crystal & symmetry & case & method & result \\
\hline
gallium vanadium oxide (GaVO$_3$) & Cmcm & at T = 600 K & r2SCAN+U & lattice thermal conductivity 9.1 W/(m K); isotopically pure lattice thermal conductivity 9.2 W/(m K); lattice thermal conductivity in 100 nm grains 7.0 W/(m K); lattice thermal diffusivity 2.4 mm²/s; isochoric heat capacity 3.75 MJ/(m³ K); heat capacity weighted anharmonic linewidth percent of frequency 2.6 \\
BiSb$_3$Se$_6$ & P2$_1$/m & at T = 300 K & r2SCAN+rVV10 & frequency below which heat is carried (50%) 33 cm-1; frequency below which heat is carried (90%) 99 cm-1 \\